Computed values

Calculations on triclinic ZnGa2S2Se2 (P1) with r2SCAN meta-GGA yield a volume of 22.6 Å³ per atom.
Calculations on hexagonal SrHg3 (P63/mmc) with v2-sregTM yield a density of states within about 0.2 eV of the Fermi level of 0.499 states/eV per atom.
With GGA-PBEsol, we obtain for a slab model of the (010) surface of WIrCo2 (thickness ≈ 9 Å, indexed as {10-10} in the underlying hexagonal cell, Ru substituted for the outermost Ir) a calculated band gap of 0.00 eV.
With optB86b-vdW, we obtain for a substitutional As impurity at the Te site in tetragonal KTlTe2 (I4/mcm) (on 1 of 16 sublattice sites) (remark: doubtful: it includes the strain energy of another functional's geometry) a substitution energy of 1.48 eV.